Calculated properties

AlGa5N6 in Cm, neutral Ga vacancy defect (site 2 of 5), 36-atom simulation cell by DFT (PBEsol) → mean outward shift of the defect site's first shell of neighbours 0.174 Å, largest shift of a host atom 0.204 Å
CuAu6 in R-3m, neutral antisite Au on the Cu sublattice, 28-atom simulation cell by DFT (PBE) → mean outward shift of the defect site's first shell of neighbours 0.048 Å, largest shift of a host atom 0.105 Å
spinel ZnGa2O4 in Fd-3m, neutral O vacancy, 28-atom cell by DFT (PBEsol) → mean outward shift of the defect site's first shell of neighbours -0.098 Å, largest shift of a host atom 0.335 Å
Cd2BaSb2 in P-3m1, neutral Sb vacancy defect, 30-atom simulation cell by DFT (PBE) → mean outward shift of the defect site's first shell of neighbours -0.269 Å, largest shift of a host atom 0.681 Å
WMo3N4 in P-6m2, neutral Mo vacancy (site 1 of 2), 32-atom cell by DFT (PBEsol) → mean outward shift of the defect site's first shell of neighbours 0.024 Å, largest shift of a host atom 0.168 Å
AuTlP2 in R3m, neutral Au vacancy defect, 28-atom simulation cell by DFT (PBEsol) → mean outward shift of the defect site's first shell of neighbours -0.714 Å, largest shift of a host atom 2.286 Å
Ga4In2N3As3 in P3m1, neutral antisite As on the In sublattice (3-fold site), 36-atom simulation cell by DFT (PBE) → mean outward shift of the defect site's first shell of neighbours 0.006 Å, largest shift of a host atom 0.178 Å
ordered In0.4Ga0.6N in R3m, neutral antisite Ga on the In sublattice (site 1 of 2), 30-atom simulation cell by DFT (PBEsol) → mean outward shift of the defect site's first shell of neighbours -0.158 Å, largest shift of a host atom 0.177 Å
AlIn3N3P in Pm, neutral antisite P on the In sublattice (site 2 of 3), 32-atom simulation cell by DFT (PBEsol) → mean outward shift of the defect site's first shell of neighbours -0.407 Å, largest shift of a host atom 0.923 Å
Sn3S5Se in P3m1, neutral S vacancy (site 2 of 5), 36-atom cell by PBE+D3(BJ) → mean outward shift of the defect site's first shell of neighbours 0.012 Å, largest shift of a host atom 0.706 Å
WIrO5 in Amm2, neutral O vacancy defect (next to 2 W), 28-atom simulation cell by r2SCAN meta-GGA → mean outward shift of the defect site's first shell of neighbours 0.145 Å, largest shift of a host atom 0.452 Å
GaInCu2S4 in I-4, neutral antisite In on the Cu sublattice (site 2 of 2), 32-atom simulation cell by DFT (PBE) → mean outward shift of the defect site's first shell of neighbours 0.262 Å, largest shift of a host atom 0.265 Å
CdI2-type PtSe2, neutral Se vacancy defect, 27-atom simulation cell by PBE+D3(BJ) → mean outward shift of the defect site's first shell of neighbours 0.016 Å, largest shift of a host atom 0.101 Å
Si3Ge2Sn in P3m1, neutral antisite Ge on the Sn sublattice, 24-atom simulation cell by DFT (PBEsol) → mean outward shift of the defect site's first shell of neighbours -0.117 Å, largest shift of a host atom 0.139 Å
ZrSiC2 in R3m, neutral Si vacancy defect, 28-atom simulation cell by DFT (PBEsol) → mean outward shift of the defect site's first shell of neighbours 0.466 Å, largest shift of a host atom 0.561 Å
Al2ScLaO6 in Imm2, neutral La vacancy defect, 40-atom simulation cell by DFT (PBE) → mean outward shift of the defect site's first shell of neighbours 0.051 Å, largest shift of a host atom 0.121 Å
AlGa2In3P6 in P3m1, neutral Ga vacancy defect (site 1 of 2), 36-atom simulation cell by DFT (PBE) → mean outward shift of the defect site's first shell of neighbours -0.001 Å, largest shift of a host atom 0.165 Å
PtHfSi in Pnma, neutral antisite Pt on the Si sublattice, 24-atom simulation cell by DFT (PBEsol) → mean outward shift of the defect site's first shell of neighbours 0.041 Å, largest shift of a host atom 0.181 Å
AlGa2InO6 in R3, neutral Ga vacancy defect (site 1 of 2), 40-atom simulation cell by DFT (PBEsol) → mean outward shift of the defect site's first shell of neighbours 0.155 Å, largest shift of a host atom 0.186 Å
Al2InSb3 in P3m1, neutral Al vacancy defect (site 2 of 2), 24-atom simulation cell by DFT-LDA → mean outward shift of the defect site's first shell of neighbours -0.482 Å, largest shift of a host atom 1.846 Å
ordered InSe0.75S0.25 in P3m1, neutral Se vacancy defect (site 3 of 3), 32-atom simulation cell by PBE+D3(BJ) → mean outward shift of the defect site's first shell of neighbours -0.263 Å, largest shift of a host atom 0.269 Å
ZnSiN2 in R3m, neutral antisite Si on the N sublattice (next to 3 Si and 1 Zn), 28-atom simulation cell by DFT (PBEsol) → mean outward shift of the defect site's first shell of neighbours 0.239 Å, largest shift of a host atom 0.380 Å
MgCaO4 in P21/c, neutral Ca vacancy defect, 24-atom simulation cell by DFT (PBEsol) → mean outward shift of the defect site's first shell of neighbours 0.307 Å, largest shift of a host atom 0.426 Å
Zn2MgO3 in Cm, neutral Mg vacancy defect (site 1 of 2), 36-atom simulation cell by DFT (PBEsol) → mean outward shift of the defect site's first shell of neighbours 0.224 Å, largest shift of a host atom 0.290 Å